Compound & Space group & System & Functional & Cell volume per atom [Å³/atom] \\
\hline
vanadium niobium oxide VNbO4 & No. 4 & non-spin-polarized & AM05 & 11 \\